First-principles data

[r²SCAN] Mo₇Ta (No. 47): DOS at the Fermi level = 0.49 per eV per atom
[r²SCAN] PdTbAs (No. 62): DOS at the Fermi level = 0.016 per eV per atom
[r²SCAN] Ni₂DySi₂ (No. 139): DOS at the Fermi level = 0.60 per eV per atom
[r²SCAN] Nb₂ScYGe₂ (No. 99): DOS at the Fermi level = 0.36 per eV per atom
[r²SCAN] Sn₃Ir₂RuMg₃ (No. 189): DOS at the Fermi level = 0.48 per eV per atom
[r²SCAN] AlAuAg₂Y₄ (No. 166): DOS at the Fermi level = 0.66 per eV per atom
[r²SCAN] GaRuLa (No. 129): DOS at the Fermi level = 0.36 per eV per atom
[r²SCAN] Zn₅Pd₆Y (No. 65): DOS at the Fermi level = 0.28 per eV per atom
[r²SCAN] Os₂U (No. 194): DOS at the Fermi level = 1.13 per eV per atom
[r²SCAN] Cu₄Sr₃ (No. 63): DOS at the Fermi level = 0.54 per eV per atom
[r²SCAN] Ti6CrFe5 (Immm): DOS at the Fermi level = 0.58 per eV per atom
[r²SCAN] Ga₅Pd₃Ca₂ (No. 72): DOS at the Fermi level = 0.38 per eV per atom
[r²SCAN] PdPtCuAl (F-43m): DOS at the Fermi level = 0.37 per eV per atom
[r²SCAN] Ag2Mn2AlS6 (C2/m): DOS at the Fermi level = 0.19 per eV per atom
[r²SCAN] SmNi2Si2 (I4/mmm): DOS at the Fermi level = 0.60 per eV per atom
[r²SCAN] Ba₂CmReO₆ (No. 225): DOS at the Fermi level = 0.39 per eV per atom
[r²SCAN] AlIr₂TaLa (No. 119): DOS at the Fermi level = 1.20 per eV per atom
[r²SCAN] AgCuSnSe4 (Imma): DOS at the Fermi level = 0.46 per eV per atom
[r²SCAN] AmCuOS (No. 129): DOS at the Fermi level = 0.41 per eV per atom
[r²SCAN] Tl₂CdCa₈ (No. 12): DOS at the Fermi level = 0.34 per eV per atom
[r²SCAN] Ni₈Co₂V (No. 12): DOS at the Fermi level = 0.88 per eV per atom
[r2SCAN+rVV10] O₂Zn₂F₆ (No. 13): DOS at the Fermi level = 0.13 per eV per atom
[r²SCAN] AuNiSb₂ (No. 164): DOS at the Fermi level = 0.40 per eV per atom
[r²SCAN] Ag₄ScCa (No. 65): DOS at the Fermi level = 0.54 per eV per atom